Computed values

BTe3O3F15 (P63/m) by r2SCAN+rVV10 → formation energy -2.2 eV per atom